a-InGaZnO4 obtained at a quenching rate of 3 K ps⁻¹, In atom (neighbours O at 2.05, 2.07, 2.10 and 2.20 Å; nearest metal Ga at 2.98 Å; 2.12 Å from the defect) at an O vacancy (charge +1; the missing O was bonded to 2 In, 1 Ga and 1 Zn; nearest metals Ga at 1.6 Å, Zn at 2.0 Å, In at 2.1 Å, In at 2.5 Å and Zn at 3.3 Å)
functional: HSE06 on r2SCAN geometries
remark: not checked against measurements; a learned potential made the glass; this method's Ga and In couplings were 30 to 70% too small in two measured radicals; the isotropic part lacks core polarization; this form is never the stable one in HSE06
isotropic ¹¹⁵In HFCC: 440 MHz
¹¹⁵In hyperfine coupling tensor principal component (smallest in magnitude): 402 MHz
principal value of A(¹¹⁵In) with the second-largest magnitude: 405 MHz
strongest principal hyperfine coupling to the indium-115 nucleus: 514 MHz